Simulation summary

| formula | space group | method | remark | energy of mixing from ZrSiO4 and ZrGeO4 in the I41/amd structure [meV/atom] |
|---|---|---|---|---|
| Zr2SiGeO8 | I-4m2, no. 119 | LAK | doubtful: it includes the strain energy of another functional's geometry | 8.807 |